Computed values

| Formula | Symmetry | Case | Method | Result |
|---|---|---|---|---|
| Na6Ge2S7 | C2/c | - | DFT-r2SCAN | elastic constant C46 -3.1 GPa |
| NbSeI | R3m | - | r2SCAN+rVV10 | effective DOS N_v (T = 300 K) 1e+21 per cm³; ΔE to next VB (same spin) 0.00 eV; absolute VBM↑–VBM↓ separation 0.22 eV |
| Sr4Pd2Al3 | C2/m | - | DFT-r2SCAN | width of the energy range where the principal components of Re ε differ in sign 0.00 eV; average interband ε₂ between 800 and 2500 nm 33 |
| FrSbO3 | R-3 | - | r2SCAN+rVV10 | theoretical band gap 3.17 eV |
| ordered Hf0.5Zr0.5Nb | Cmm2 | - | DFT-r2SCAN | density of states at the Fermi level 1.37 per eV per atom |
| Sc4CuC2Sb | P-6m2 | - | DFT-r2SCAN | average interband ε₂ between 800 and 2500 nm 21 |
| Fr2NaDyI6 | Fm-3m | - | r2SCAN+rVV10 | volume 44.6 Å3/atom |
| Y2HfZrP4 | P2/m | - | DFT-r2SCAN | abs. cross section per particle volume (small sphere in water, 400–700 nm) 13 μm²/μm³; abs. cross section per particle volume (small sphere in water, 700–1350 nm) 14 μm²/μm³ |
| Sc4Ru2ZnGa | R-3m | recoil-free γ-ray resonance absorption by ruthenium-99 | DFT-r2SCAN | ruthenium isomer shift referenced to metallic ruthenium 0.08 mm/s; quadrupolar coupling constant at the Ru nucleus 0.00 mm/s; electric field gradient V_zz at Ru -0.057 ×10²¹ V/m²; Ru quadrupolar asymmetry parameter η_Q 0.00 |
| C10H10Cu3N4O12 | P2_1/c | - | DFT-HSE06 | theoretical band gap 3.62 eV |
| BiTaO4 | Pnna | - | DFT-r2SCAN | absolute value of eQV_zz/h at the tantalum nucleus 426 MHz; highest-frequency Ta NQR line 85.2 MHz |
| HfZr5In6 | Immm | - | DFT-r2SCAN | free-carrier plasma energy without interband screening 4.71 eV; unscreened plasma energy (minimum over polarisation directions) 3.97 eV; energy of the lowest-lying plasmon 14.29 eV; solar energy absorption of an opaque layer 47 %; VLT (10 nm film) 29 %; width of the energy range where the principal components of Re ε differ in sign 0.00 eV |
| Mg3PdBi | P2_1/m | - | DFT-r2SCAN | wavelength of the dip in R(λ) 440 nm; reflectivity at the dip wavelength 52 % |
| Hf2Ga2Al3 | C2/m | - | DFT-r2SCAN | worst-axis ρ_0λ 23.1 ×10⁻¹⁶ Ω m² |
| Eu3Al2Ge4 | C2/m | - | DFT-r2SCAN | average Bader volume of Eu 20.9 Å³; average Bader volume of Al 10.3 Å³; average Bader volume of Ge 30.7 Å³ |
| Sr3LaTi4O12 | Amm2 | - | r2SCAN+U | minimum titanium–oxygen bond distance d_min 1.96 Å; minimum lanthanum–oxygen bond distance d_min 2.54 Å; minimum strontium–oxygen bond distance d_min 2.60 Å |
| Fr3Ca2H7 | I4/mmm | - | DFT-r2SCAN | occupation n_1s per H atom 1.6; centroid of the occupied H 1s PDOS (E_VBM = 0) -0.88 eV |
| LaNi5Si3 | Cmcm | - | DFT-r2SCAN | ε_2^inter(0.5 eV) 71; ε_2^inter(0.75 eV) 46; ε_2^inter(1 eV) 39; ε_2^inter(1.25 eV) 29; ε_2^inter(1.5 eV) 26; ε_2^inter(2 eV) 17 |
| KSr3Br7 | Cmcm | - | r2SCAN+rVV10 | occupation n_3p per K atom 6.0; centroid of the occupied K 3p PDOS (E_VBM = 0) -11.85 eV; occupation n_4p per Br atom 5.8; centroid of the occupied Br 4p PDOS (E_VBM = 0) -1.39 eV |
| K3NaVBr6 | R-3m | - | DFT-HSE06 | theoretical direct gap E_g^dir 3.85 eV |
| BiSc(PO4)2 | P-3m1 | - | DFT-r2SCAN | elastic constant C11 212 GPa; elastic constant C12 115 GPa; elastic constant C13 75.4 GPa; elastic constant C33 181 GPa; elastic constant C44 56.5 GPa; elastic constant C14 31.5 GPa |
| V3Rh5Pd | P63/mcm | - | DFT-r2SCAN | ω_p 2.92 eV; v_F,rms 2.38 ×10⁵ m/s; ρλ 16.0 ×10⁻¹⁶ Ω m²; min. plasma freq. 2.63 eV; plasma frequency along the direction where it is highest 3.43 eV; electrical resistivity times electron mean free path (ρ·λ) for transport along the best axis 11.4 ×10⁻¹⁶ Ω m² |
| EuIrGe2 | Cmcm | - | DFT-r2SCAN | fractional change in magnetic moment per fractional change in volume 0.05; bulk modulus 97.7 GPa |
| Tl2Ca(SeO3)2 | C2/m | - | r2SCAN+rVV10 | electron effective mass 0.75 m_e |
| La3Ni2Pd2Si4 | Immm | - | DFT-r2SCAN | minimum nickel–silicon bond distance d_min 2.31 Å; minimum palladium–silicon bond distance d_min 2.50 Å; minimum lanthanum–silicon bond distance d_min 3.11 Å; minimum lanthanum–nickel bond distance d_min 3.18 Å |
| β-plumbous oxide | - | - | r2SCAN+rVV10 | average Bader volume of Pb 24.8 Å³; average Bader volume of O 13.6 Å³ |
| FeCu2Al4 | R-3m | - | DFT-r2SCAN | elastic constant C11 242 GPa; elastic constant C12 75.0 GPa; elastic constant C13 45.0 GPa; elastic constant C33 270 GPa; elastic constant C44 76.1 GPa; elastic constant C14 -14.6 GPa |
| Cs3Ca2PaS6 | C2/m | - | r2SCAN+rVV10 shifted to the HSE06 gap | refractive index along c* at a wavelength of 589 nm 2.16; refractive index for 589 nm light polarised parallel to the a-axis 2.19; refractive index n_b at 589 nm 2.19 |
| YZr5 | Amm2 | - | DFT-r2SCAN | shortest Zr–Zr bond length 3.18 Å; minimum yttrium–zirconium bond distance d_min 3.27 Å |
| CrPaCl6 | C2/m | - | r2SCAN+U+rVV10 | E above hull 41 meV/atom; crystal density 3.82 g/cm^3; ΔE_f with SOC -1.841 eV per atom |
| WC-type zirconium monosulfide | - | - | DFT-r2SCAN | worst-axis ρ_0λ 195 ×10⁻¹⁶ Ω m² |
| Sr6Zn2Sn | Immm | - | DFT-r2SCAN | net magnetic moment μ 0.00 μB/atom |